DFT results

[PBEsol] CdPtZr₄ in No. 123: net magnetic moment μ = 0.00 Bohr magnetons per atom
[r2SCAN] Tl2MoO4 in Fd-3m: frequency of the highest optical mode at q = 0 neglecting LO–TO splitting = 889 1/cm
[r2SCAN] W₇Ba₅Na₄O₂₈ in No. 3: calculated density = 5.62 g/cm^3, E_coh = 6.06 eV/atom
[PBEsol] double perovskite DyBa₂SbO₆: calculated density = 7.33 g/cm^3 [experimental value: density 7.259 g/cm³ (cubic)]
[r2SCAN] TlCuSn4Te5 in I-4: V/N = 31.6 Å³ per atom
[the Bethe-Salpeter equation (on r²SCAN's bands)] GaAlCl₄ (gallium(I) tetrachloroaluminate) in No. 52: total oscillator strength density of the lowest-lying bright exciton = 4.39 per nm³, exciton singlet–triplet splitting = 1057.0 meV, oscillator strength of the first bright exciton along its strongest polarization direction = 13.2 per nm³, Bethe-Salpeter binding energy E_b of the first singlet exciton = 1.060 eV, splitting between the lowest singlet and the lowest bright exciton = 18 meV, splitting between the lowest singlet and the first non-dark singlet = 18 meV
[r²SCAN+rVV10] ScNaSe₂ in No. 166: calculated energy band gap = 1.60 eV
[r²SCAN+rVV10] Hg₃Ba₃Si₂O₈ in No. 12: V/N = 20.9 Å³ per atom
[HSE06] AgNa₂AsI₆ in No. 148: calculated energy band gap = 2.14 eV
[r²SCAN+rVV10] AgCsCl₂ in No. 119: calculated density = 4.35 g/cm^3, E_hull (compound itself excluded from the hull) = 31 meV per atom, E_coh = 3.13 eV/atom
[r2SCAN] NbRb₂SbO₆ in No. 11: calculated density = 4.30 g/cm^3, E_coh = 4.93 eV/atom
[r2SCAN] Al₃ZnLi₄ in No. 115: calculated density = 2.37 g/cm^3, E_hull (compound itself excluded from the hull) = -15 meV per atom, E_coh = 2.55 eV/atom, D(E_F) = 0.17 per eV per atom
[r2SCAN] SnSc₃C in No. 221: line resistivity at 8 nm linewidth and 300 K (square cross-section, r2SCAN) = 58.7 μΩ·cm
[Boltzmann equation in PET-OMat, on a structure that the potential relaxed and DFT didn't] AcBO₃ in No. 11, temperature: 300: Tr(κ_L)/3 at room temperature (BTE, ML interatomic potential) = 2.11 W/(m·K), lattice thermal conductivity along the most conductive direction at room temperature from the Boltzmann transport equation with a machine-learned potential = 2.71 W/(m·K), κ_L along the lowest-κ direction at room temperature (MLIP, BTE) = 1.60 W/(m·K), ratio of largest to smallest principal lattice thermal conductivity at room temperature from the phonon Boltzmann equation with a machine-learnt potential = 1.70, isotopically pure mean κ_L at room temperature (MLIP, BTE) = 2.13 W/(m·K), mean relative phonon linewidth at room temperature (BTE, machine-learning potential) = 5.6 %
[r²SCAN+rVV10] NaSn2N3 in Cmc21: formation energy per atom = -0.10 eV/atom
[r²SCAN+rVV10] Zn4In3N5F2 in I-4m2: calculated density = 6.14 g/cm^3